Crystal; Space group; Theory; Result
Rb₂CaZrSe₄; P2/m; r²SCAN+rVV10 shifted to the HSE06 gap; "refractive index at long wavelengths 2.42; electronic permittivity 5.85; refractive index at 589 nm 2.69; birefringence at long wavelengths 0.202; birefringence at 589 nm 0.328; onset of direct absorption at 1 per μm 1.77 eV"
CaIrZn₁₁; C2/m; DFT-r2SCAN; "plasma frequency 4.86 eV; rms Fermi velocity 6.32 ×10⁵ m/s; resistivity times mean free path 14.3 ×10⁻¹⁶ Ω m²; lowest plasma frequency 3.93 eV; highest plasma frequency 5.56 eV; resistivity times mean free path along best axis 11.8 ×10⁻¹⁶ Ω m²"
Ba2Co2Ge2N; P-1; DFT-r2SCAN; "elastic constant (C44) 27.8 GPa; elastic constant (C55) 24.5 GPa; elastic constant (C66) 27.1 GPa; elastic constant (C14) -2.2 GPa; elastic constant (C15) -4.2 GPa; elastic constant (C16) -15.5 GPa"
ScPdPt₆; P4/mmm; DFT-r2SCAN; "unscreened plasma energy of free electrons 5.23 eV; least unscreened plasma energy over polarisations 4.39 eV; plasmonic quality −ε1/ε2 at 633 nm 0.21; sunlight absorbed by an opaque piece 30 %; daylight through a 10 nm film 16 %; width of hyperbolic range 0.00 eV"
La₂Ag₆Zn; P3̄m1; DFT-r2SCAN; "shear modulus 11.6 GPa; Young's modulus 33.2 GPa; Poisson ratio 0.42; density 8.42 g/cm³; hydrostatic bulk modulus 72.3 GPa; universal anisotropy index 4.2"
YFe₄B₂; Cmmm; DFT-r2SCAN; "mean Bader basin volume (Y) 13.0 Å³; mean Bader basin volume (Fe) 11.6 Å³; mean Bader basin volume (B) 11.6 Å³"
TiGeAs; P4/nmm; DFT-r2SCAN; "reflectance (450 nm) 56 %; reflectance (550 nm) 50 %; reflectance (633 nm) 48 %; reflectance (650 nm) 48 %"
NiPt₅Al₂; Pbam; DFT-r2SCAN; "resistivity times mean free path along worst axis 19.7 ×10⁻¹⁶ Ω m²; spin polarisation of current -2 %"